Computed values

r2SCAN+rVV10 predicts that the band of the bend of OH bonded to Hf and Si (mixed with the Si-O stretch of OH bonded to Si; bend of OH bonded to Si; the higher in wavenumber of 2 such; 2 modes per cell) at the reacting site before the step Hf-O-H* + ZrCl4 → Hf-O-ZrCl3* + HCl (earlier: HfCl4 binds at O-H and loses Cl as HCl, then H2O replaces the grafted group's Cl with OH, releasing HCl (three times)) on SiO$_2$(101) (α-cristobalite, 4.9 single silanols/nm²) (1.6 nm² surface cell) (remark: such values missed their lab check in r2SCAN+rVV10) has a min. harmonic freq. in the band of 998 cm-1, an upper end of the band's harmonic frequency range of 1016 cm-1, a harmonic vibrational wavenumber for light polarised along the surface normal of 998 cm-1 and a harmonic wavenumber for an electric field parallel to the surface of 1005 cm-1.
r2SCAN+rVV10 gives the band of the rock of CH3 bonded to C (mixed with the rock of CH3 bonded to N; C-C stretch of CH3 bonded to C; the higher in wavenumber of 2 such; 4 modes per cell) at the reacting site after the step O-H* + Hf(NEtMe)4 → O-Hf(NEtMe)3* + HNEtMe on Ge(100)-2×1 saturated with one OH and one H per dimer (OH groups aligned on one side of the row) (1.3 nm² surface cell) (remark: the product may have lower forms) a min. harmonic freq. in the band of 1073 cm-1 and an upper end of the band's harmonic frequency range of 1095 cm-1.
r2SCAN+rVV10 predicts that the band of the bend of CH bonded to two C and two Mo (mixed with the C-C stretch of CH bonded to two C and two Mo; the 6th highest in wavenumber of 7 such; 4 modes per cell) at the reacting site before the step C5H5* → C5H4* + H* (earlier: Cp is adsorbed alone) on bare (110)-oriented Mo (1.1 nm² surface cell) (remark: such values missed their lab check in r2SCAN+rVV10) has a min. harmonic freq. in the band of 879 cm-1 and an upper end of the band's harmonic frequency range of 933 cm-1.
r2SCAN+rVV10 predicts that the band of the bend of SiH bonded to three Si (4 modes per cell) beside the reacting site before the step SiH2Cl2(g) → SiH2Cl* + Cl* (at two bonded surface atoms (bare Ge and bare Ge)) on otherwise H-covered Si(110) (1.3 nm² cell) has a min. harmonic freq. in the band of 618 cm-1 and an upper end of the band's harmonic frequency range of 635 cm-1.